Computed values

| Compound | Symmetry | Case | Theory | Remark | Result |
|---|---|---|---|---|---|
| CoTe2 | P-3m1 | - | vdW-DF-C09 | - | average DOS within approximately ±0.2 eV of the Fermi level 0.565 states/eV per atom; average band velocity magnitude at E$_{F}$ 5.149 10⁵ m/s |
| theta-Al$_{2}$Cu | I4/mcm | (100) surface, 12.1 Å film | DFT-PBE | doubtful | average DOS within approximately ±0.2 eV of the Fermi level 0.375 states/eV per atom |
| titanium disilicide | - | (001) film, about 11 Å thick, with Zr for the outermost Ti | DFT-PBEsol | - | average DOS within approximately ±0.2 eV of the Fermi level 0.478 states/eV per atom |
| CoAg | P$\bar{6}$m2 | (11$\bar{2}$0) surface, 6.6 Å film | DFT (LDA) | - | average DOS within approximately ±0.2 eV of the Fermi level 1.098 states/eV per atom; spin polarization near E$_{F}$ -74.50 %; largest local spin magnetic moment μ$_{spin}$ 1.666 μ_B |
| PbHCl | P63/mmc | - | DFT (r2SCAN) | doubtful | average DOS within approximately ±0.2 eV of the Fermi level 0.074 states/eV per atom |
| W$_{2}$CO | P3m1 | (11$\bar{2}$0) surface, 4.4 Å film | DFT-PBEsol | doubtful | average DOS within approximately ±0.2 eV of the Fermi level 0.326 states/eV per atom |
| BeNi | - | (110) film, about 11 Å thick, with Ga for the outermost Be | optB88-vdW | - | average DOS within approximately ±0.2 eV of the Fermi level 0.389 states/eV per atom |
| ZrNiSi$_{2}$ | Pmn2$_{1}$ | (100) surface, 3.8 Å film | DFT-PBEsol | doubtful | average DOS within approximately ±0.2 eV of the Fermi level 0.426 states/eV per atom |
| PdNi | C2/m | (001) surface, 8.6 Å film | DFT-PBEsol | - | average DOS within approximately ±0.2 eV of the Fermi level 1.491 states/eV per atom; spin polarization near E$_{F}$ -75.37 %; largest local spin magnetic moment μ$_{spin}$ 0.846 μ_B |
| Hf$_{2}$Ga | I4/mcm | - | DFT-PBEsol | - | average DOS within approximately ±0.2 eV of the Fermi level 0.957 states/eV per atom |
| TaWS$_{2}$Se$_{2}$ | Cm | sheet, 1 layer | DFT (r2SCAN) | - | average DOS within approximately ±0.2 eV of the Fermi level 0.540 states/eV per atom |
| Pd2GeSi | Pmn21 | - | DFT (LDA) | - | average DOS within approximately ±0.2 eV of the Fermi level 0.246 states/eV per atom |
| ε-Ag$_{3}$Sn | Pmmn | (100) surface, 7.2 Å film | DFT-PBE | - | average DOS within approximately ±0.2 eV of the Fermi level 0.304 states/eV per atom |
| HfTiSi$_{2}$ | Pmc2$_{1}$ | (110) surface, 9.0 Å film | DFT (LDA) | - | average DOS within approximately ±0.2 eV of the Fermi level 0.754 states/eV per atom |
| TiZrPTe2 | C2/m | sheet, 1 layer | PBE+D3(BJ) | - | average DOS within approximately ±0.2 eV of the Fermi level 0.483 states/eV per atom |
| ZrNbC$_{2}$ | R$\bar{3}$m | (10$\bar{1}$0) surface, 5.6 Å film | DFT-PBEsol | - | average DOS within approximately ±0.2 eV of the Fermi level 0.553 states/eV per atom |